Compound; Space group; Case; Functional; Result
iron monosilicide; P2₁/c; -; LDA; "density of states within about 0.2 eV of the Fermi level 0.874 states/eV per atom; spin polarisation near the Fermi level -25.62 %; largest spin moment on one atom 0.830 μB"
C6H2B2Cl2Se4; P-1; -1% biaxial strain in the (001) plane; HSE06+D3(BJ); theoretical smallest direct gap 3.893 eV